Computed values

monoclinic As2Bi2Nb3Ta (Cm), biaxially strained by -3% in the (010) plane / GGA-PBEsol / longest distance from Ta to its first shell of neighbours 2.857 Å / strain normal to the (010) plane 3.359 %